Calculated properties

CoFe (Cmmm), (100) surface, 8.3 Å film | DFT (LDA) (remark: doubtful: it includes the strain energy of another functional's geometry) | γ_surf: 3.17 J m⁻²
wurtzite GaP(10-10) slab (P6_3mc), 13.5 Å slab | DFT-r2SCAN (remark: doubtful: it includes the strain energy of another functional's geometry) | γ_surf: 0.78 J m⁻²; vs expt.: GaP (F-43m): surface energy = 2.6 J/m² (single crystal, (100) face, indentation bend fracture)
C3GeSi6 (Cm), Al substituting for C (site 1 of 3), 1 in 9 | DFT-PBEsol | substitutional energy: 1.25 eV
ilmenite-type ZnSnO3 (R-3), Cd substitutional on Zn (Cd_Zn), substituted fraction x = 1/8 | DFT-PBEsol | lattice parameter a: 5.343 Å | c-axis length: 14.14 Å | mean distance between the dopant and its 6 nearest neighbours: 2.285 Å | volume change per atom: 1.756 %
LiScO2 (P41212), (001) surface, 4.9 Å film | rSCAN (remark: doubtful: it includes the strain energy of another functional's geometry) | γ_surf: 1.35 J m⁻²
SnGeSi2O8 (P1) | LAK (remark: doubtful: it includes the strain energy of another functional's geometry) | alloy formation enthalpy from the P21 parent compounds GeSiO4 and SnSiO4: 8.372 meV atom⁻¹
ordered BeBr1.5Cl0.5 (Cm) | r2SCAN+D3(BJ) | electron band mass: 0.56 m0
δ′-Ti2N(001) slab, 4.4 Å slab | DFT-PBEsol | average nearest-neighbor distance ⟨dNN⟩: 2.076 Å | vertical distance between the film's topmost and bottommost nuclei: 2.509 Å | shortest interatomic contact: 2.072 Å
MoAlB MAB phase (Cmcm), neutral Mo vacancy, 30-atom cell, from the pure elements | DFT-PBE (remark: doubtful: it includes the strain energy of another functional's geometry) | energy of formation: 2.65 eV
ordered Ge0.6Si0.4 (R-3m) | DFT-r2SCAN (remark: doubtful) | computed largest energy gap near the Fermi level: 0.652 eV | computed ε(lowest unoccupied) − ε(highest occupied): 0.652 eV; vs expt.: Ge0.6Si0.4 (alloy, amorphous): optical gap = 1.41 eV (film, hydrogenated alloy)
HfTa2Si6(001) slab (C222), 19.9 Å slab | DFT-PBEsol | γ_surf: 2.63 J m⁻²
Sn3PbS2Se2, two-dimensional crystal | DFT (LDA) (remark: doubtful) | ionization energy: 4.25 eV
GaSc3O6 (R-3), Pb substitutional on Sc (Pb_Sc) (site 1 of 2), substituted fraction x = 1/12 | DFT-r2SCAN | lattice parameter a: 5.275 Å | c-axis length: 15.04 Å | mean distance between the dopant and its 6 nearest neighbours: 2.291 Å | volume change per atom: 3.864 %
AgGaO2(11-20) slab (P3m1), 4.6 Å slab | DFT (LDA) | computed min. direct gap: 1.220 eV; vs expt.: bulk AgGaO2 (β, cristobalite structure, Pna21): band gap = 2.18 eV
Ga2Al2SiGeO10 (P1) | DFT-r2SCAN | volume per atom: 11.5 Å3/atom
Ti3MoN2 (Imm2), (010) surface, 8.3 Å film | DFT-r2SCAN | γ_surf: 2.00 J m⁻²